{"compound": "GaNi3", "space_group": "I4/mmm", "method": "DFT-PBEsol", "average volume per atom [A^3/atom]": 11}
{"compound": "TiBi2SrO6", "space_group": "R3", "system": "at 6 GPa", "method": "DFT-PBEsol", "reciprocal of the direction-averaged inverse hole effective mass [m₀]": 2.371}
{"compound": "InPbCsCl6", "space_group": "P312", "system": "-0.75% biaxial strain in the (0001) plane", "method": "DFT-PBEsol", "average volume per atom [A^3/atom]": 36}
{"compound": "Cu8Co3", "space_group": "C2/m", "method": "EAM (force field)", "average volume per atom [A^3/atom]": 12}
{"compound": "ScTiMn2", "space_group": "P4/mmm", "method": "vdW-DF-cx", "net magnetic moment μ [Bohr magnetons per atom]": 0.6}
{"compound": "Bi2MnSr3O9", "space_group": "P-3m1", "method": "HSEsol", "calculated energy gap [eV]": 0.0}
{"compound": "Co3MnHf2", "space_group": "R-3m", "system": "-1.5% biaxial strain in the (0001) plane", "method": "OFR2", "electronic DOS in a window of about ±0.2 eV centered on the Fermi energy [states/eV per atom]": 1.167, "spin polarization near the Fermi level [%]": -4.96, "largest single-site spin moment (m_max) [μ_B]": 2.195}
{"compound": "Si5Ge6C", "space_group": "P3m1", "system": "+0.75% uniaxial strain along [0001]", "method": "GFN1-xTB (tight binding)", "calculated energy gap [eV]": 0.0}
{"compound": "ZnGa2S4", "space_group": "P-3m1", "method": "r2SCAN+D3(BJ)", "average volume per atom [A^3/atom]": 20}
{"compound": "Ti2Si2O7", "space_group": "C2/m", "system": "on the lattice of Sc2Si2O7", "method": "DFT-HSE06", "largest single-site spin moment (m_max) [μ_B]": 0.907}
{"compound": "CuAg2AsO4", "space_group": "P1", "method": "DFT-r2SCAN", "average volume per atom [A^3/atom]": 14}
{"compound": "TiCd2O4", "space_group": "P4322", "system": "on the lattice of Zn2TiO4", "method": "DFT-r2SCAN", "calculated energy gap [eV]": 2.6}
{"compound": "ordered GeS0.6Se1.2Te0.2", "space_group": "P3m1", "method": "DFT-HSE06", "calculated energy gap [eV]": 0.0}
{"compound": "SnLa2SrO6", "space_group": "R3", "method": "DFT-PBEsol", "remark": "doubtful", "reciprocal of the direction-averaged inverse hole effective mass [m₀]": 1.684}
{"compound": "Hf2CN4", "space_group": "P-3m1", "method": "DFT-PBEsol", "remark": "without LO-TO splitting", "highest-frequency Γ mode without LO–TO splitting [1/cm]": 2111}
{"compound": "CdMg3O4", "space_group": "Pmm2", "method": "HLE17", "50th-percentile optical transition energy [eV]": 9.522}
{"compound": "AgCu7", "space_group": "R-3m", "method": "DFT-r2SCAN", "formation enthalpy [eV atom⁻¹]": 0.1}
{"compound": "V3Ta5N6", "space_group": "C2/m", "method": "DFT-PBEsol", "electronic DOS in a window of about ±0.4 eV centered on the Fermi energy [states/eV per atom]": 0.448, "Hill shear modulus [GPa]": 166.1, "polycrystalline Young's modulus (Hill) [GPa]": 423.6, "ν_H": 0.275, "longitudinal sound velocity v_l (polycrystalline) [km s⁻¹]": 6.523, "polycrystalline transverse sound velocity [km s⁻¹]": 3.633}
{"compound": "HfBi12O20", "space_group": "I23", "system": "+1.2% biaxial strain in the (001) plane", "method": "DFT-r2SCAN", "reciprocal of the direction-averaged inverse hole effective mass [m₀]": 0.975, "strain-induced change in total energy [meV/atom]": 1.633, "average in-plane normal stress (+ tensile, − compressive) [GPa]": 1.622}
{"compound": "Fe6C3N2", "space_group": "R-3m", "system": "at 6 GPa", "method": "MGGAC", "electronic DOS in a window of about ±0.4 eV centered on the Fermi energy [states/eV per atom]": 0.738}
{"compound": "Ti2ZrTaW4Si4", "space_group": "Amm2", "system": "on the lattice of Hf2ZrTaW4Si4", "method": "optB86b-vdW", "electronic DOS in a window of about ±0.4 eV centered on the Fermi energy [states/eV per atom]": 0.747}
{"compound": "InMo3O9", "space_group": "P6mm", "method": "r2SCAN-L", "electronic DOS in a window of about ±0.4 eV centered on the Fermi energy [states/eV per atom]": 0.225, "spin polarization near the Fermi level [%]": 57.16, "largest single-site spin moment (m_max) [μ_B]": 0.317}
{"compound": "InPt6Sb", "space_group": "P4/mmm", "method": "DFT-r2SCAN", "calculated energy gap [eV]": 0.0}
{"compound": "LaSb (lanthanum monoantimonide)", "space_group": "P4/mmm", "method": "DFT-HSE06", "remark": "doubtful: it includes the strain energy of another functional's geometry", "total-energy difference E − E_Pm-3m [meV/atom]": -40.57}